Crystal & Symmetry & Case & Functional & Remark & Isotropic ⁹¹Zr hyperfine coupling a [MHz] \\
\hline
HfZrO4 & Pc & Cu on Hf's site, polar orthorhombic phase, Hf and Zr in alternate (001) planes, charge -1, spin 1, about C1 symmetry, nucleus: Zr with 7 O at 2.04 to 2.28 Å, 3.5 Å from the atom with the most spin & r2SCAN on HSE06 geometries & hardly checked against measurements for such a metal; the isotropic part is numerically unsure by about 3 MHz; the isotropic part lacks core polarization; in a test radical the isotropic part was over 25% off the all-electron value & -3.94 \\
monoclinic ZrO2 & P21/c & F on O's site next to interstitial H, charge +1, spin 1/2, on the O site with 3 Zr at a mean 2.09 Å, about C1 symmetry, nucleus: Zr with 7 O at 2.05 to 2.25 Å, 3.34 Å from the atom with the most spin & PBEsol on HSE06 geometries & hardly checked against measurements for such a metal; this charge is never the stable one; much of the isotropic part may be the PAW potential's error; the isotropic part is numerically unsure by about 3 MHz; the orbital term is left out, and may be large; the isotropic part lacks core polarization & -6.53 \\